First-principles data

The reaction Ge2H6(g) → GeH3* + GeH3* (dissociative adsorption) at the two atoms of the upper terrace's last dimer (bare Si and bare Si) on stepped silicon (001)-(2×1) surface, rebonded SB edge structure, all other surface sites capped by H (4.73 nm² cell) was studied in r²SCAN+rVV10 (remark: not checked against measurements), where its precursor-state adsorption energy before reaction (negative = bound) equals -0.38 eV and its reaction energy at the most stable site found, from separated reactants to product equals -2.52 eV.

Within r²SCAN, Pb-doped Σ9 (221)[1-10] symmetric tilt grain boundary of fcc Al (substituting on the most compressed Al site, one solute atom per 0.96 nm²) (remark: this method missed its lab check) is found to have a ΔE_seg (bulk Al substitutional reference, negative = exothermic segregation) of -0.03 eV.

Within rev-vdW-DF2, the band of the skeletal bend at Zr bonded to three Cl and two O (mixed with the torsion of OH bonded to Si; Hf-O stretch of OH bonded to Hf and Zr; one mode per cell) at the reacting site after the step Hf-O-H* + ZrCl4 → Hf-O-ZrCl3* + HCl (earlier: HfCl4 binds at O-H and loses Cl as HCl, then H2O replaces the grafted group's Cl with OH, releasing HCl (three times)) on α-cristobalite SiO2(101) with 4.9 single silanols per nm² (1.6 nm² cell) (remark: such values missed their lab check in r2SCAN+rVV10; the product may have lower forms) is found to have a band position (harmonic approximation) of 522 cm-1.

Ag(C) in 3C-CSi [F-43m] was studied in HSE (remark: less sure for a partly filled d or f shell), where its E(3+/2+) - E_VBM equals 1.14 eV, its E_CBM - E(3+/2+) equals 1.09 eV, its E(2+/1+) - E_VBM equals 1.64 eV and its E_CBM - E(2+/1+) equals 0.58 eV.